Calculated properties

1. sliding α-In2Se3 vdW bilayer (inner cation planes fourfold coordinated, initial stacking AcBbA BcCaB, final stacking AcBbA CaAbC), biaxially strained by -2%, stacking written from the bottom layer up, anion sites capitalized: optB86b-vdW (remark: not checked against measurements) 2D elastic constant C11 of one layer 74.8 N/m, 2D elastic constant C12 of one layer 33.3 N/m